* luberoite (Pt5Se4): MS-PBEl (remark: doubtful: it includes the strain energy of another functional's geometry) formation energy -0.26 eV/atom [measured: formation enthalpy = -58 kcal/mol, or -0.279 eV/atom (298 K)]
* Ga2Al3Sb4P (space group Cm, no. 8): PBEsol+D3(BJ) (remark: doubtful: it includes the strain energy of another functional's geometry) formation energy -0.10 eV/atom